Simulation summary

Q: What does HSE06 give for a defect pair of a Zr dopant on a Hf site and a vacancy on the O sublattice in HfO2 (hafnia) [No. 29] (charge -1, spin 1/2, on the O site with 4 Hf at a mean 2.18 Å, about C1 symmetry, nucleus: Hf with 6 O at 2.04 to 2.22 Å, 3.36 Å from the atom with the most spin) (remark: hardly checked against measurements for such a metal; the electron may be partly the host's own; the orbital term is left out, and may be large; the isotropic part lacks core polarization)?
A: The Hf-177 isotropic HFCC is 61.9 MHz and the ¹⁷⁷Hf anisotropic hyperfine parameter b (A∥ = a + 2b) is 5.36 MHz.